Computed values

We ran transition-state theory on r2SCAN+rVV10 on the reaction C8H10N* + H2 → PhNMe2 + H* at a full inhibitor layer of N,N-dimethylaniline (bound by PhNMe2 → C8H10N* + ½ H2; 2.2 per nm²) on clean (100)-oriented TiN surface (10 Pa gas pressure, 1.78 nm² cell) (remark: this method missed its lab check on layers' densities and losses) and found that its lg(r_net / s⁻¹) per site, competing pathways excluded, T = 150 °C is -6.7, its lg(r_net / s⁻¹) per site, competing pathways excluded, T = 250 °C is -4.0, its lg(r_net / s⁻¹) per site, competing pathways excluded, T = 350 °C is -2.8 and its lg(r_net / s⁻¹) per site, competing pathways excluded, T = 450 °C is -2.1. We ran transition-state theory on rev-vdW-DF2//r2SCAN+rVV10 on MoCl5 adsorbed on m-HfO2(-111) with surface hydroxyls present as bridging OH (2.3 nm⁻²) and terminal OH (2.3 nm⁻²) (1.31 nm² supercell) (remark: not checked against measurements; includes a rearrangement of the surface) and found that its Arrhenius Ea for molecular desorption at 250 °C is 2.63 eV, its 150 °C rate constant for desorption as the intact molecule, as log10(k/s⁻¹) is -13.9, its 250 °C rate constant for desorption as the intact molecule, as log10(k/s⁻¹) is -7.9, its 350 °C rate constant for desorption as the intact molecule, as log10(k/s⁻¹) is -3.8 and its 450 °C rate constant for desorption as the intact molecule, as log10(k/s⁻¹) is -0.9. We ran transition-state theory on optB88-vdW//r2SCAN+rVV10 on the reaction F* + Hf(MeCp)2Me(OMe) → OMe* + Hf(MeCp)2MeF (Hf(MeCp)2Me(OMe) = methoxo(methyl)bis(methylcyclopentadienyl)hafnium) on fluorine-functionalized amorphous Al2O3 at a coverage of 7.2 F/nm² (10 Pa gas pressure, 2.22 nm² cell) (remark: r2SCAN+rVV10 missed its lab check on sticking probabilities; a higher saddle may lie on the way; one patch of a glass that a learned potential made; the slab has a lower form) and found that its Arrhenius parameter Ea for the rate constant from the adsorbed state at 250 °C is 1.24 eV, its log10 of the first-order rate constant for reaction of the adsorbed species, in s⁻¹, at 250 °C is 0.2, its lg(k_rev/s⁻¹), T = 250 °C is 7.2 and its log10 of the reaction probability at 250 °C is -0.2. When the reaction CoCp2 → C10H9Co* + H* (by C-H scission; CoCp2 = bis(cyclopentadienyl)cobalt) at a full inhibitor layer of aniline (bound by aniline → C6H6N* + ½ H2; 1.9 per nm²), less one molecule per cell, on clean Ru(0001) (10 Pa gas pressure, 1.57 nm² cell) is calculated with transition-state theory on optB88-vdW//r2SCAN+rVV10 (remark: not checked against measurements; assumes that the H is carried off; with estimated vibrations), the lg(r_net / s⁻¹) per site, competing pathways excluded, T = 150 °C is 4.3, the lg(r_net / s⁻¹) per site, competing pathways excluded, T = 250 °C is 4.2 and the lg(r_net / s⁻¹) per site, competing pathways excluded, T = 350 °C is 4.2. When tetrakis(dimethylamido)hafnium adsorbed on a full inhibitor layer of tris(dimethylamino)(methyl)silane (bound by SiMe(NMe2)3 → SiC5H15N2* + C2H6N*; 1.3 per nm²), less one molecule per cell, on clean W(110) (1.48 nm² supercell) is calculated with r2SCAN+rVV10 (remark: not checked against measurements), the molecular ΔE_ads (negative for binding) is -2.25 eV. When tricarbonyl(trimethylenemethane)ruthenium adsorbed on a full inhibitor layer of butanoic acid (bound by nPrCOOH → C4H7O2* + ½ H2; 6.1 per nm²) on clean Cu(111) (10 Pa gas pressure, 1.48 nm² cell) is calculated with transition-state theory on optB88-vdW//r2SCAN+rVV10 (remark: not checked against measurements; with estimated vibrations), the lg θeq for molecular adsorption at 250 °C, with no reactions considered is -9.3. We ran r2SCAN+rVV10 on tricarbonyl(trimethylenemethane)ruthenium adsorbed on a full inhibitor layer of ethanol (bound by EtOH + OH* → C2H5O* + H2O; 5.7 per nm²), less one molecule per cell, on wurtzite CoO(0001) with 5.7 bridging OH per nm² (a model of cobalt's native oxide) (1.40 nm² cell) and found that its shortest distance from the molecule's O to an inhibitor's H is 2.61 Å, its height of the precursor's Ru relative to the undisturbed layer's topmost non-H atom is 3.0 Å and its total Bader charge of the adsorbed molecule is -0.02 e. We ran optB88-vdW//r2SCAN+rVV10 on H2O adsorbed on a full inhibitor layer of butyl(dimethylamino)dimethylsilane (bound by SiMe2(nBu)(NMe2) + H* → SiC6H15* + C2H7N; 2.1 per nm²) on a-SiO2 with a surface OH coverage of 4.1 per nm² (1.45 nm² supercell) (remark: r2SCAN+rVV10 missed its lab check on layers' densities and losses; one patch of a glass that a learned potential made; the slab has a lower form) and found that its molecular ΔE_ads (negative for binding) is -0.49 eV. When the reaction [C6H5N]H* + Hf(NMe2)4 → [C6H5N]Hf(NMe2)3* + HNMe2 (Hf(NMe2)4 = tetrakis(dimethylamido)hafnium) at a full inhibitor layer of aniline (bound by aniline → C6H6N* + H*; 3.6 per nm²) on clean CoSi2(111) whose top three atomic planes are Si, Co and Si, in that order (10 Pa gas pressure, 1.10 nm² cell) is calculated with transition-state theory on r2SCAN+rVV10 (remark: not checked against measurements; from a constrained structure, not a true saddle; with estimated vibrations), the log10(A / s⁻¹) for the reaction from the adsorbed state at 250 °C is 7.4 and the log10 of the first-order rate constant for reaction of the adsorbed species, in s⁻¹, at 250 °C is -44.6. When the reaction O-H* + Ru(acac)3 → O-Ru(acac)2* + Hacac (Ru(acac)3 = tris(acetylacetonato)ruthenium) on disordered RuO2 layer on Ru(0001), with 3.8 OH per nm² (a model of ruthenium's native oxide) (1.57 nm² cell, gas at 10 Pa) is calculated with transition-state theory on rev-vdW-DF2//r2SCAN+rVV10 (remark: not checked against measurements; its electronic state is in doubt; one patch of a glass that a learned potential made), the −kB d ln k_des/d(1/T) of the gaseous product at 250 °C is 1.08 eV and the base-10 logarithm of the product desorption rate constant in s⁻¹ at 250 °C is 8.2. We ran transition-state theory on rev-vdW-DF2//r2SCAN+rVV10 on bis(cyclopentadienyl)ruthenium adsorbed on Si(100)-(2×1) surface with one NH2 and one H per dimer and all NH2 groups aligned on one side of the row (10 Pa gas pressure, 1.18 nm² cell) (remark: not checked against measurements) and found that its lg θeq for molecular adsorption at 250 °C, with no reactions considered is -7.5. We ran optB88-vdW//r2SCAN+rVV10 on the reaction O-H* + Hf(NMe2)4 → O-Hf(NMe2)3* + HNMe2 (Hf(NMe2)4 = tetrakis(dimethylamido)hafnium) at a full inhibitor layer of aniline (bound by aniline + OH* → C6H6N* + H2O; 4.9 per nm²) on OH-terminated wurtzite ZnO(0001) with a bridging hydroxyl density of 5.6 nm⁻² (1.44 nm² supercell) (remark: not checked against measurements; from a constrained structure, not a true saddle; the polar slab has an unscreened field) and found that its transition-state energy referenced to the reactants at infinite separation is 6.06 eV, its energy barrier with respect to the adsorbed state is 6.93 eV and its transition-state destabilization by the inhibitor (positive if raised), inhibited minus uninhibited surface at their respective best sites is 8.95 eV.